Computed values

LDA run on MoS2, neutral Mo vacancy in a sheet, under +1.2% of biaxial strain in its plane, 36-atom cell finished: electron affinity = 5.77 eV
PBEsol run on CdMgO3Zn(100) slab (space group Imm2, #44), film 5.0 angstroms in thickness finished: electron affinity = 4.27 eV
HSE06 run on As2Se3 (space group C2/m, #12), two-dimensional crystal, number of layers: 2 finished: electron affinity = 4.29 eV
PBEsol run on AgF4Li(001) slab (space group P21/c, #14), film 4.0 angstroms in thickness finished: electron affinity = 6.51 eV
optB86b-vdW run on wurtzite SZn(10-10) slab (space group P63mc, #186), film 6.6 angstroms in thickness finished: electron affinity = 3.75 eV; vs experiment: SZn (zincblende, F-43m): electron affinity = 3.9 eV
HSE06@PBE run on InN, (110) film, about 11 Å thick, with Ga for the outermost In finished: electron affinity = 5.35 eV
rev-vdW-DF2 run on cubic F2Sr(111) slab, film 16.9 angstroms in thickness finished: electron affinity = 1.67 eV
r2SCAN run on Ca3S2Se(11-20) slab (space group P-6m2, #187), film 4.0 angstroms in thickness finished: electron affinity = 2.21 eV
LDA run on wurtzite InSb(10-10) slab (space group P63mc, #186), film 15.9 angstroms in thickness finished: electron affinity = 4.39 eV; vs experiment: InSb (zincblende, F-43m): electron affinity = 4.59 eV (298 K)
revPBE run on Ga2AlN3 (space group Imm2), (010) surface, 19.1 Å film finished: electron affinity = 3.63 eV
PBEsol run on AgTe2Y(100) slab (space group P-421m, #113), film 13.8 angstroms in thickness finished: electron affinity = 4.52 eV
LDA run on PtSeTe (space group P3m1, #156), two-dimensional crystal, 1-layer (remark: doubtful) finished: electron affinity = 4.90 eV
PBE run on Ge3SiSn2(100) slab (space group Imm2, #44), 8.3 Å film with H-terminated surfaces finished: electron affinity = 3.93 eV
r2SCAN run on Mg2O3Zn(001) slab (space group I4/mmm, #139), film 12.7 angstroms in thickness finished: electron affinity = 1.86 eV
PBEsol run on ScAlN2 (space group P3m1), (11-20) surface, 10.0 Å film finished: electron affinity = 2.09 eV
LDA run on BaBrCuO2Sr(11-20) slab (space group R3m, #160), film 8.2 angstroms in thickness finished: electron affinity = 1.78 eV
HSE06@PBE run on Si (space group C2/m), (001) surface, 7.9 Å film, hydrogen-capped finished: electron affinity = 3.64 eV
r2SCAN run on Bi2O6Sr(11-20) slab (space group P-31m, #162), film 8.4 angstroms in thickness finished: electron affinity = 5.97 eV
PBEsol run on orthorhombic CrO3Y(001) slab, film 5.2 angstroms in thickness (remark: not the ground state) finished: electron affinity = 3.50 eV
LDA run on zincblende CHf(110) slab, film 7.1 angstroms in thickness finished: electron affinity = 2.94 eV
PBEsol+D3 run on CdPSe3 (space group R-3, #148), two-dimensional crystal, 1-layer finished: electron affinity = 4.17 eV
LDA run on hexagonal GaTe (space group P63/mmc), sheet, 3 layers finished: electron affinity = 4.33 eV
r2SCAN+rVV10 run on α-Cl3Ti (space group R-3, #148), two-dimensional crystal, 1-layer finished: electron affinity = 5.27 eV
HSEsol run on AsGaIn2P2(010) slab (space group Cc, #9), film 18.5 angstroms in thickness finished: electron affinity = 3.94 eV